PBE0-D3(BJ)//ωB97X-D3(BJ) run on electron-impact polar dissociation of AsBr gas to Br⁻ + As⁺ (remark: not checked against measurements; an atom's spin-orbit lowering may be too small) finished: thermochemical threshold energy at 0 K = 9.30 eV
RPBE run on a single Ru adatom on Ru(0001) with Pd in a quarter of its top layer (remark: not checked against measurements; the added element's arrangement is assumed) finished: hopping diffusion barrier in the easiest direction = 1.382 eV
PBEsol run on Ta in place of Si at the (011) twin boundary in C54-phase TiSi₂, 0.88 solute atoms per square nanometre, a-axis shortest, c-axis longest (remark: not checked against measurements) finished: segregation energy from the same sort of site in bulk TiSi2 (negative if bound) (most stable site) = -0.12 eV
LAK ΔSCF on r2SCAN geometries run on amorphous mixed oxide of indium, gallium and zinc in the atomic proportions 2:3:1, Ga atom (with a share of the trapped electrons; neighbours O at 1.89, 1.90 and 1.93 Å; nearest metal In at 2.60 Å; 2.55 Å from the defect) at interstitial H (charge -1; as a hydroxyl; nearest metals Ga at 2.5 Å, In at 2.5 Å, Ga at 2.6 Å, Ga at 3.0 Å and Ga at 3.0 Å) (remark: not checked against measurements; a learned potential made the glass; it may ionize in a larger cell; metals trap two of the electrons, and in HSE06 such forms are almost never as stable as charge +1; without the cell's charged background, about 0.2 eV higher per unit of positive charge) finished: core-level Ga 2p binding-energy shift (relative to its element's mean in the defect-free film) = -0.80 eV
transition-state theory on HSE06-D3(BJ)//r2SCAN+rVV10 run on amorphous Si₂N₂O surface model with NH₂, OH and NH groups at respective areal densities of 1.7, 3.4 and 3.4 nm⁻², (tert-butyl)phosphine adsorbed, A = 1.18 nm² per cell (remark: not checked against measurements; one patch of a glass that a learned potential made; the slab has a lower form) finished: Arrhenius activation energy of molecular desorption (250 °C) = 0.52 eV, log10 of the rate constant of molecular desorption in s⁻¹ (150 °C) = 9.9, log10 of the rate constant of molecular desorption in s⁻¹ (250 °C) = 11.1, log10 of the rate constant of molecular desorption in s⁻¹ (350 °C) = 11.9, log10 of the rate constant of molecular desorption in s⁻¹ (450 °C) = 12.4
ωB97M(2)//PBE0-D3(BJ) run on gas-phase reaction MoF5(NiPr2) → MoF5 + NiPr2 (remark: not checked against measurements) finished: bond dissociation enthalpy at 298 K = 212.3 kJ/mol
r2SCAN+rVV10 run on hexafluoroacetylacetone (enol) adsorbed on α-quartz SiO2(0001) with 9.7 geminal silanols per nm², 0.70 intact molecules per nm² (remark: this method missed its lab check) finished: adsorption energy (negative if bound) = -0.64 eV
harmonic transition-state theory on optB88-vdW//rev-vdW-DF2 run on dissociation of SiH₂N(C(CH₃)(NCH₃))(CH₃)* into SiHN(C(CH₃)(NCH₃))(CH₃)* and H* on Ni/Si-terminated NiSi(111) (remark: the same calculation in rev-vdW-DF2 missed its lab check on barriers; the barrier may be too low, as DFT didn't follow the whole path) finished: log10 of the forward rate constant in s⁻¹ (200 °C) = 5.9, log10 of the forward rate constant in s⁻¹ (300 °C) = 7.4, log10 of the forward rate constant in s⁻¹ (400 °C) = 8.5
r2SCAN run on InGaZnO₄ in a low-density amorphous state at 4.75 g/cm³, Ga atom (bonded to 4 O; 3.88 Å from the defect) at an O vacancy holding one H (charge +1; as H on metal; the missing O was bonded to 2 In and 1 Ga; nearest metals Ga at 1.7 Å, In at 2.0 Å, In at 2.4 Å, Ga at 3.3 Å and Zn at 3.8 Å) (remark: such values missed their lab check; a learned potential made the glass) finished: quadrupole coupling C_Q of ⁷¹Ga = 22.1 MHz, field-gradient asymmetry η = 0.80
r2SCAN run on c-BP, As at an interstitial site, in the q = -1 charge state finished: on-site force constant of As (softest direction) = 8.8 eV/Å², on-site force constant of As (intermediate direction) = 25.6 eV/Å², on-site force constant of As (stiffest direction) = 35.5 eV/Å²
r2SCAN run on amorphous mixed oxide of indium, gallium and zinc in the atomic proportions 1:2:1, O atom (bonded to 1 In, 1 Ga and 1 Zn; 3.53 Å from the defect) at an O vacancy holding two H (charge +2; as one H on metal and a hydroxyl; the missing O was bonded to 1 In, 2 Ga and 1 Zn; nearest metals Zn at 1.8 Å, In at 2.0 Å, Ga at 2.4 Å, Ga at 2.8 Å and Ga at 3.2 Å) (remark: not checked against measurements; a learned potential made the glass; includes a lasting rearrangement of the glass; without the cell's charged background, about 0.2 eV higher per unit of positive charge; with the core hole its sign may differ) finished: initial-state O 1s binding-energy shift (relative to its element's mean in the defect-free film) = -0.19 eV, initial-state O 1s binding-energy shift (relative to the same atom without the defect) = -0.01 eV
PBEsol on HSE06 geometries run on alpha-Al₂O₃ in #167, Al vacancy defect, charge 0, spin 3/2, about C3 symmetry, nucleus: Al with 6 O at 1.84 to 1.99 Å, 1.87 Å from the atom with the most spin, mean of 3 alike (remark: the ground state is unsure; the isotropic part lacks core polarization) finished: isotropic ²⁷Al hyperfine coupling a = -5.61 MHz, axial ²⁷Al hyperfine coupling b (A∥ = a + 2b) = 0.32 MHz
r2SCAN+rVV10 run on NiCl₂(101̄4) surface, top Ni atom (originally bonded to 5 Cl) carrying 2 CH3 (the surface has 2 Cl fewer), surface area of 1.44 nm² per cell (remark: includes a rearrangement of the surface) finished: Bader charge of the Ni atom = 0.66 e, total Bader charge of the ligands = -0.41 e, outward displacement of the Ni atom = 0.17 Å, length of the Ni atom's shortest bond to the surface = 2.29 Å, number of the Ni atom's remaining bonds to the surface = 2
rev-vdW-DF2 run on Ir(cyclo[C(CH₂)CHCHCHCH]) adsorbed at the (111) face of Ir (remark: this method missed its lab check) finished: formation energy (against Ir(s), CH4(g) and H2(g)) = 5.86 eV
optB88-vdW on rev-vdW-DF2 geometries run on bare W(110), ordered monolayer of the amine C4H11N (R-NH2 → RNH2*, R = butyl), 3.54 molecules per nm², 1 per cell (remark: this kind of calculation missed its lab check; such changes were mostly too negative; noisy by about 0.05 eV) finished: change in work function on coating = -2.56 eV
scalar-relativistic LDA run on pair of neutral Na and In atoms in vacuum, lowest-lying state found, measured from the free-atom dissociation limit (remark: not checked against measurements) finished: interaction energy (0.5 Å apart) = 1043.2 eV, interaction energy (0.6 Å apart) = 590.9 eV, interaction energy (0.7 Å apart) = 358.0 eV, interaction energy (0.8 Å apart) = 229.0 eV, interaction energy (0.9 Å apart) = 149.0 eV, interaction energy (1 Å apart) = 94.38 eV
r2SCAN-D4//ωB97X-D3(BJ) run on gas-phase dissociative electron attachment e⁻ + Cu(acac) → Cu⁻ + acac, acac: acetylacetonato (remark: not checked against measurements) finished: thermochemical threshold energy at 0 K = 2.23 eV
r2SCAN run on Hf₀.₅Zr₀.₅O₂ (polar orthorhombic Pca2₁) doped with Al on 6.25% of the cation sublattice and charge-balanced by vacancies on 1.56% of O sites, (001) thin film under -2% biaxial strain, one quasirandom Hf₁₅Zr₁₅Al₂O₆₃ supercell (remark: not checked against measurements) finished: mean static permittivity (at fixed strain) = 24.3, static permittivity normal to the film (at fixed strain) = 29.5, mean optical permittivity = 4.79, static permittivity along the long axis a (at fixed strain) = 20.0, static permittivity along b (at fixed strain) = 23.4, static permittivity along the polar axis c (at fixed strain) = 29.5
r2SCAN run on an interstitial O2 molecule in amorphous In-Zn oxide (In:Zn = 2:1), at a site beside a void where it rests at charge 0 as a triplet O2 molecule, with O bonded to Zn at 2.18 Å, In at 2.62 Å, and O bonded to In at 2.59 Å (remark: a learned potential made the glass; not checked against measurements, and a related check on crystals missed; one site in one model; includes a lasting rearrangement of the glass) finished: transition level below conduction band (0/-1) = 0.51 eV
ωB97M-V//ωB97X-D3(BJ) run on gas-phase dissociation WEtCl5 → WCl5 + C2H5 (remark: not checked against measurements) finished: bond dissociation energy at 0 K = 0.79 eV
r2SCAN+rVV10 on r2SCAN geometries run on an extra Zn atom in phosphosilicate glass with one P to eight Si, charge +2, Fermi level at mid-gap, mean over cells' lowest sites (remark: not checked against measurements; the glass is a bond-switching model) finished: solution energy (against bulk Zn) = 1.98 eV, solution energy (against a free Zn atom) = 0.30 eV
HSE06 run on H interstitial in an amorphous In-Zn mixed oxide (In:Zn = 1:5 by moles of metal), 6-site average, hydroxyl O surrounded by 1 In and 2 Zn (remark: a learned potential made the glass; not checked against measurements) finished: lowest single-hop barrier (charge +1, the proton moves to another O) = 0.72 eV
LC-ωPBE-D3(BJ)/SMD//B3LYP-D4 run on Si–O bond cleavage in Si(OSiH₃)F₂-OSiH₃ (a cluster model of SiO₂) by HF in aqueous solution, with 4 extra explicit water molecules and 1 M etchant, via an associative route (remark: this method missed its lab check) finished: Gibbs energy barrier at 25 °C (largest rise from the reactants or any minimum reached first) = 48.2 kJ/mol, log10 of the Eyring rate per bond in s⁻¹ (25 °C, 1 mol/L of etchant) = 4.3
DD-r2SCAN run on diamond cubic Si in #227, Ge at an interstitial site, most stable geometry for each charge state finished: isotropic principal value of the elastic dipole (positive if it expands the crystal) (charge +2, Fermi level at the valence band top) = 9.9 eV
r2SCAN run on fcc Ir(111) / 4 atomic planes of fcc Rh(111) / fcc Ir(111) junction, bottom to top, strain up to 0.8%, close-packed rows parallel, leads aligned (remark: an idealized interface) finished: net Bader charge per area of the lower Ir = -0.5 e/nm², net Bader charge per area of the Rh = 1.1 e/nm², net Bader charge per area of the upper Ir = -0.5 e/nm²
r2SCAN with HSE06 band edges + a polaron self-interaction correction run on beta-CSi, Fe at an interstitial site (remark: a lower state may be missing; a charge may not be stable) finished: zero phonon line (hole capture at charge +1) = 1.41 eV, relaxation energy (hole capture at charge +1) = 0.26 eV, mean phonon energy (hole capture at charge +1) = 92 meV, lower bound on the Huang Rhys factor (hole capture at charge +1) = 2.8, classical barrier to nonradiative capture (hole capture at charge +1) = 1.27 eV, emission width at 300 K (hole capture at charge +1) = 0.38 eV
HISS run on defect complex of an oxygen vacancy and an added nitrogen atom near the a-SiO₂/a-InGaZnO₄ heterointerface, depth in a-InGaZnO₄ = 0.8 Å, relative to interface 1 (remark: one site in one model; a metastable level in HSE06; the same calculation in HSE06 missed its lab check) finished: transition level above valence band of amorphous InGaZnO4 (+1/0) = 2.10 eV
HSE06 (partly with r2SCAN force constants) + T-matrix and Boltzmann transport run on bixbyite In₂O₃, Mg at an interstitial site, +2 charge state, 1 × 10²⁰ defects per cm³, at 300 K within the relaxation time approximation, excluding scattering by free carriers (remark: the same calculation in r2SCAN missed its lab check on dopants that give free carriers; the defect's scattering is probably a little low) finished: phonon frequency (below which 50% of the heat is carried) = 1.3 THz, phonon mean free path (below which 50% of the heat is carried) = 140 nm
ωB97M-V/SMD//B3LYP-D4 run on the intermediate in the aqueous cleavage of the Ga-O bond of Ga(OH)2(H2O)-OIn(OH)2(H2O) (a cluster model of an oxide of In, Ga, Zn or Sn, such as IGZO or ITO) by H3PO4, 3 further explicit waters, etchant at 1 mol/L, a path on which the metal first binds the new group; at this point: with the bond whole and a new group other than water on the metal finished: Ga-O Wiberg bond order (bond to the leaving group) = 0.52, intrinsic atomic orbital charge on the central Ga = 1.37 e, intrinsic atomic orbital charge on the leaving O = -0.86 e
HSE06 on HSE06+D3(BJ) geometries run on amorphous Al2O3 on monolayer WSe2, Se atom (bonded to 3 W at 2.52 Å; 1.6 Å into the monolayer WSe2 from the interface) in a stack (remark: one small model of the interface) finished: intrinsic-atomic-orbital (IAO) charge of Se (ground state) = -0.14 e
transition-state theory on optB88-vdW//r2SCAN+rVV10 run on pristine Mo(110), reaction Mo(PhEt)2 → Mo(PhEt)* + PhEt* (Mo(PhEt)2 = bis(ethylbenzene)molybdenum) at a full inhibitor layer of butanethiol (bound by BuSH → C4H9S* + ½ H2; 5.9 per nm²), lateral cell area 1.54 nm², under 10 Pa of gas (remark: not checked against measurements; a surface atom is drawn up, over an unknown barrier; from a constrained structure, not a true saddle; the top may be a constrained point on the way into the layer; with estimated vibrations) finished: log10 of the rate constant of the reaction from the adsorbed state in s⁻¹ (250 °C) = -73.4
PW6B95-D3(BJ)//ωB97X-D3(BJ) run on RhCl(CO)₂···SiH₄ precursor complex on the gas-phase silylation pathway to Rh(SiH₃)(CO)₂ + HCl, singlet spin state (remark: not checked against measurements) finished: enthalpy at 298 K relative to the separated reactants = -71.2 kJ/mol